Calculated properties

Compound & Symmetry & Case & Functional & Remark & Result \\
\hline
ordered LiTa$_{0.5}$Nb$_{0.5}$O$_{3}$ & P4/m & at 20 GPa & GGA-PBE & doubtful & hole conductivity effective mass (directional harmonic mean) 0.686 m0 \\
moschelite (HgI) & - & at 3 GPa & LDA & - & hole conductivity effective mass (directional harmonic mean) 0.332 m0 \\
HfLi$_{8}$O$_{6}$ & R$\bar{3}$ & uniaxial strain ∥ [0001]: +3% & GGA-PBE & - & hole conductivity effective mass (directional harmonic mean) 1.801 m0; E$_{strain}$ 3.532 meV/atom; uniaxial stress (tension positive) 4.378 GPa \\
ordered BaZr$_{0.5}$Ti$_{0.5}$O$_{3}$ & P4/mmm & [001], [100] shear strain component = +1.5% & GGA-PBE & - & hole conductivity effective mass (directional harmonic mean) 1.214 m0 \\
Zn$_{5}$CdS$_{6}$ & R3m & uniaxially strained by +2% along [0001], zero transverse strain & GGA-PBEsol & - & hole conductivity effective mass (directional harmonic mean) 0.538 m0; E$_{strain}$ 3.120 meV/atom; uniaxial stress (tension positive) 2.699 GPa \\
Sc2In2AlN5 & Imm2 & +2.25% shear strain between [100] and [010] & GGA-PBE & - & hole conductivity effective mass (directional harmonic mean) 0.477 m0; E$_{strain}$ 2.657 meV/atom; shear stress τ 3.257 GPa \\
Nb$_{2}$O$_{5}$ & Cmmm & uniaxial strain ∥ [001]: +1% & GGA-PBEsol & - & hole conductivity effective mass (directional harmonic mean) 2.074 m0; E$_{strain}$ 2.687 meV/atom; uniaxial stress (tension positive) 6.201 GPa \\
ordered In$_{0.5}$Sc$_{0.25}$Al$_{0.25}$N & Pm & ε$_{biax}$ = +2% in the (100) plane & GGA-PBEsol & doubtful & hole conductivity effective mass (directional harmonic mean) 0.378 m0 \\
PbSnCs$_{2}$Cl$_{6}$ & P4/mmm & - & optB88-vdW & - & hole conductivity effective mass (directional harmonic mean) 0.147 m0 \\
ordered ScGa$_{0.5}$Al$_{0.5}$O$_{3}$ & Cm & uniaxial strain ∥ [100]: +0.75% & GGA-PBEsol & doubtful & hole conductivity effective mass (directional harmonic mean) 1.879 m0 \\
ordered W$_{0.5}$Mo$_{0.5}$S$_{1.25}$Se$_{0.75}$ & Cm & - & GFN1-xTB (tight binding) & - & hole conductivity effective mass (directional harmonic mean) 1.011 m0 \\
RuO$_{4}$ & C2/c & ε$_{biax}$ = +1.5% in the (100) plane & rev-vdW-DF2 & doubtful & hole conductivity effective mass (directional harmonic mean) 4.351 m0 \\